We ran r²SCAN+U on ferberite (iron(II) tungstate) (space group No. 13) and found that its density is 7.46 g/cm³. In experiments on FeWO4 (P2/c), the density is 7.5 g/cm³.
When TmHf₅NiGe₂ (space group No. 38) is calculated with r2SCAN meta-GGA (remark: 4f moments left out), the net moment is 0.1 μB per atom.